| Formula | Space group | System | Functional | Remark | Result | lab value |
|---|---|---|---|---|---|---|
| monoclinic Ta2NiSe7 | C2/m | n-type carriers | r²SCAN+SOC | The undoped crystal's own electrons and holes change the coefficient by 10 μV/K or more up to 10²⁰ per cm³ at 300 K, up to 10²⁰ at 600 K and up to 10²¹ at 900 K, and the second set's often at heavier doping and lower temperature too. Those values, of which some even have their sign reversed, hang on the overlap, and on giving electrons and holes the same relaxation time. r2SCAN can close a real gap. HSE06 gives these bands no gap | Seebeck coefficient α for a doping density of 1e+18/cm³ at 900 K 5 μV/K; Seebeck coefficient α for a doping density of 1e+19/cm³ at 900 K 4 μV/K; Seebeck coefficient α for a doping density of 1e+20/cm³ at 900 K -1 μV/K; Seebeck coefficient α for a doping density of 1e+21/cm³ at 900 K -32 μV/K | - |
| monoclinic Y2GeO5 | P2_1/c | - | DFT (r2SCAN) | - | E above hull 0.0 meV atom⁻¹; energy of cohesion 6.47 eV atom⁻¹; mass density 5.10 g cm⁻³ | Y2GeO5 (phase not stated): density = 4.83 g/cm³ |
| tetragonal LaMg2H7 | P4_12_12 | - | DFT (r2SCAN) | - | max. thickness-shear k² 0.0 %; maximum e31,f of a clamped film 0.06 C/m2; energy-harvesting figure of merit FOM_max 0.03 GPa | - |
| cubic MgS2 | Pa-3 | 300 K | DFT (r2SCAN) | - | ω at 50% κph accumulation (100 nm grains) 119 cm-1; ω at 90% κph accumulation (100 nm grains) 224 cm-1 | - |
| monoclinic Cr3O8 | C2/m | - | r²SCAN+U+rVV10 | has imaginary modes; without LO-TO splitting | highest optical phonon frequency at Γ 1065 cm-1 | - |
| rhombohedral BiScO3 | R-3 | - | DFT (r2SCAN) | - | vibrational Helmholtz free energy at 50 K 53 meV atom⁻¹; vibrational Helmholtz free energy at 100 K 51 meV atom⁻¹; vibrational Helmholtz free energy at 200 K 39 meV atom⁻¹; vibrational Helmholtz free energy at 298 K 18 meV atom⁻¹; vibrational Helmholtz free energy at 600 K -83 meV atom⁻¹; vibrational Helmholtz free energy at 1000 K -275 meV atom⁻¹ | - |
| D022 TaAl3 | - | n-type carriers | HSE06+SOC | - | Seebeck coefficient α for a doping density of 1e+18/cm³ at 600 K -6 μV/K; Seebeck coefficient α for a doping density of 1e+19/cm³ at 600 K -7 μV/K; Seebeck coefficient α for a doping density of 1e+20/cm³ at 600 K -11 μV/K; Seebeck coefficient α for a doping density of 1e+21/cm³ at 600 K -21 μV/K | - |
| cubic Ti8CN7 | Fm-3m | - | DFT (r2SCAN) | - | bulk resistivity at room temperature 21.0 μΩ·cm | - |
| rhombohedral CuAlP2S6 | R3 | 300 K | r²SCAN+rVV10 | - | median mean free path (MFP) of heat-conducting phonons 65 nm; median group velocity of heat-carrying phonons 3.6 km s⁻¹; median lifetime of heat-carrying phonons 18 ps | - |
| hexagonal MgCrN2 | P6_3/mmc | - | r²SCAN and HSE06 | - | highest polar longitudinal optical phonon frequency 791 cm-1 | - |
| trirutile-type Bi2MgO6 | - | - | DFT (r2SCAN) | - | root mean square atomic displacement (Bi, ∥ c, 298 K) 0.054 angstrom; rms displacement of Bi perpendicular to c at 298 K 0.063 angstrom; root mean square atomic displacement (Mg, ∥ c, 298 K) 0.066 angstrom; rms displacement of Mg perpendicular to c at 298 K 0.079 angstrom; root mean square atomic displacement (O, ∥ c, 298 K) 0.071 angstrom; rms displacement of O perpendicular to c at 298 K 0.094 angstrom | - |
| Ba2ZnSi2S7 | C2/c | - | r²SCAN+rVV10 | - | highest lattice vibrational frequency 631 cm-1; highest LO phonon frequency at Γ 631 cm-1; ⟨ωph⟩ 234 cm-1; equivalent Debye temperature for the first phonon frequency moment 448 K; largest gap in the vibrational density of states (VDOS) 35 cm-1; zero-point energy (ZPE) 43.5 meV atom⁻¹ | - |